Crystal & Case & Method & Remark & Core-level C 1s binding energy (from the vacuum level of the adsorbate-free surface, calibrated to one measured line) [eV] \\
\hline
silanol-terminated SiO2 (α-cristobalite, (101) face) with 4.9 single ≡Si–OH sites per nm² & C atom (in C6H18N3O3Sn; bonded to 2 H, N and O) of the adsorbed product of the step O-Sn(NMe2)3* + O3 → O-Sn(NMe2)2(NMeCH2-OOOH)* (earlier: Sn(NMe2)4 binds at O-H and loses NMe2 as HNMe2), surface coverage 0.61 nm⁻² & r2SCAN ΔSCF on r2SCAN+rVV10 geometries & its lab check passed, but had no case like this; the product may have lower forms & 293.14 \\